DFT results

crystal & system & functional & remark & result \\
\hline
N(CH$_{3}$)$_{2}$* on Al/Co-terminated CoAl(110) & A = 0.91 nm² & r2SCAN+rVV10//rev-vdW-DF2 & not checked against measurements; the program warned about an electronic state; the slab's lower magnetic state isn't used & adlayer energy of formation normalized per adsorbate, 5.5 adsorbates per nm², reference gases CH$_{4}$, NH$_{3}$ and H$_{2}$ 1.92 eV \\
Si-terminated HfSi(210) (lattice parameters b < c < a) covered with atomic hydrogen & A = 1.07 nm² & r2SCAN+rVV10//rev-vdW-DF2 & not checked against measurements; the surface itself rearranges; at best metastable in rev-vdW-DF2 & adlayer formation energy per adsorbate at 23.4/nm², with gas-phase H$_{2}$ as the reference state -0.05 eV \\
adsorbed HCOO on the (111) surface of copper & A = 0.9 nm² & RPBE//rev-vdW-DF2 & - & adlayer energy of formation normalized per adsorbate, 1.1 adsorbates per nm², reference gases H$_{2}$O, CH$_{4}$ and H$_{2}$ 2.17 eV; adlayer energy of formation normalized per adsorbate, 2.2 adsorbates per nm², reference gases H$_{2}$O, CH$_{4}$ and H$_{2}$ 2.19 eV; adlayer energy of formation normalized per adsorbate, 3.3 adsorbates per nm², reference gases H$_{2}$O, CH$_{4}$ and H$_{2}$ 2.22 eV; adlayer energy of formation normalized per adsorbate, 4.4 adsorbates per nm², reference gases H$_{2}$O, CH$_{4}$ and H$_{2}$ 2.19 eV; adlayer energy of formation normalized per adsorbate, 5.5 adsorbates per nm², reference gases H$_{2}$O, CH$_{4}$ and H$_{2}$ 2.31 eV; adlayer energy of formation normalized per adsorbate, 6.7 adsorbates per nm², reference gases H$_{2}$O, CH$_{4}$ and H$_{2}$ 2.40 eV \\
adlayer of TaCp on N-terminated ε-TaN(10-11) & A = 1.12 nm² & rev-vdW-DF2 & not checked against measurements; a forced packing, past saturation & adlayer formation energy per adsorbate at 5.4/nm², with bulk Ta, gaseous CH$_{4}$ and gaseous H$_{2}$ as reference states 5.21 eV \\
adsorbed CN on the (10-11) surface of ruthenium & A = 0.93 nm² & RPBE//rev-vdW-DF2 & a forced packing, past saturation & adlayer energy of formation normalized per adsorbate, 11.9 adsorbates per nm², reference gases CH$_{4}$, NH$_{3}$ and H$_{2}$ 3.21 eV; adlayer energy of formation normalized per adsorbate, 15.1 adsorbates per nm², reference gases CH$_{4}$, NH$_{3}$ and H$_{2}$ 3.84 eV \\
layer of adsorbed SiH on Mo/Si-terminated tetragonal MoSi$_{2}$(110) & A = 1.25 nm² & optB88-vdW//rev-vdW-DF2 & not checked against measurements & E$_{form}$ per adsorbate (mean, 0.8 nm⁻², reference states SiH$_{4}$(g), H$_{2}$(g)) -0.62 eV; E$_{form}$ per adsorbate (mean, 2.4 nm⁻², reference states SiH$_{4}$(g), H$_{2}$(g)) -0.49 eV; E$_{form}$ per adsorbate (mean, 5.6 nm⁻², reference states SiH$_{4}$(g), H$_{2}$(g)) -0.51 eV; E$_{form}$ per adsorbate (mean, 8.0 nm⁻², reference states SiH$_{4}$(g), H$_{2}$(g)) -0.48 eV; E$_{form}$ per adsorbate (mean, 12.0 nm⁻², reference states SiH$_{4}$(g), H$_{2}$(g)) -0.41 eV; E$_{form}$ per adsorbate (mean, 12.8 nm⁻², reference states SiH$_{4}$(g), H$_{2}$(g)) -0.30 eV \\
atomic P adsorbed on Si-terminated IrSi(011) (axes b < a < c) & A = 1.57 nm² & r2SCAN+rVV10//rev-vdW-DF2 & not checked against measurements; lies above a mixture of thinner and denser layers in rev-vdW-DF2 & E$_{form}$ per adsorbate (mean, 2.5 nm⁻², reference states PH$_{3}$(g), H$_{2}$(g)) -1.02 eV; E$_{form}$ per adsorbate (mean, 12.7 nm⁻², reference states PH$_{3}$(g), H$_{2}$(g)) -0.68 eV \\
overlayer of CH on Si-terminated Mo$_{3}$Si(110) & A = 1.35 nm² & RPBE//rev-vdW-DF2 & not checked against measurements & E$_{form}$ per adsorbate (mean, 0.7 nm⁻², reference states CH$_{4}$(g), H$_{2}$(g)) 1.67 eV; E$_{form}$ per adsorbate (mean, 3.0 nm⁻², reference states CH$_{4}$(g), H$_{2}$(g)) 1.65 eV; E$_{form}$ per adsorbate (mean, 5.9 nm⁻², reference states CH$_{4}$(g), H$_{2}$(g)) 1.75 eV; E$_{form}$ per adsorbate (mean, 8.9 nm⁻², reference states CH$_{4}$(g), H$_{2}$(g)) 1.86 eV; E$_{form}$ per adsorbate (mean, 11.8 nm⁻², reference states CH$_{4}$(g), H$_{2}$(g)) 1.97 eV \\
Mo(111) surface with a 2,4-pentanedionate adlayer & 1.2 nm² cell, acac: acetylacetonate & rev-vdW-DF2 & not checked against measurements; a forced packing, past saturation & adlayer energy of formation normalized per adsorbate, 5.0 adsorbates per nm², reference gases CH$_{4}$, H$_{2}$O and H$_{2}$ 4.34 eV \\
adlayer of TiCp on Si-terminated TiSi(210) (axes b < c < a) & A = 1.95 nm² & rev-vdW-DF2 & not checked against measurements; at best metastable in rev-vdW-DF2 & adlayer formation energy per adsorbate at 4.6/nm², with bulk Ti, gaseous CH$_{4}$ and gaseous H$_{2}$ as reference states 4.55 eV \\
an adlayer of SiH on Ni-terminated δ-Ni2Si(100) (axes b < a < c) & 1.05 nm² cell & r2SCAN+rVV10//rev-vdW-DF2 & not checked against measurements & E$_{form}$ per adsorbate (mean, 1.0 nm⁻², reference states SiH$_{4}$(g), H$_{2}$(g)) -1.07 eV; E$_{form}$ per adsorbate (mean, 7.6 nm⁻², reference states SiH$_{4}$(g), H$_{2}$(g)) -1.06 eV; E$_{form}$ per adsorbate (mean, 9.6 nm⁻², reference states SiH$_{4}$(g), H$_{2}$(g)) -1.02 eV; E$_{form}$ per adsorbate (mean, 11.5 nm⁻², reference states SiH$_{4}$(g), H$_{2}$(g)) -0.93 eV \\
an adlayer of HfCp on Hf/N-terminated HfN(100) & 1.03 nm² cell & RPBE//rev-vdW-DF2 & not checked against measurements; lies above a mixture of thinner and denser layers in rev-vdW-DF2 & adlayer formation energy per adsorbate at 1.9/nm², with bulk Hf, gaseous CH$_{4}$ and gaseous H$_{2}$ as reference states 6.12 eV; adlayer formation energy per adsorbate at 2.9/nm², with bulk Hf, gaseous CH$_{4}$ and gaseous H$_{2}$ as reference states 5.93 eV \\